At the PBEsol level, PtNiSi$_2$ in Pmc2$_1$ shows a cell volume per atom of 13.3 Å³ per atom. At the MACE-MPA-0 (machine-learned potential) level, RuCoPtSi$_6$ in I4mm shows a cell volume per atom of 14.7 Å³ per atom.